Computed values

## Cu4In3Sn3BiSb [Pm]
HSEsol results
remark: doubtful: it includes the strain energy of another functional's geometry
E_mix (ref. Cu4In3Sn3Sb2 and Cu4In3Sn3Bi2, both R3m): -0.733 meV atom⁻¹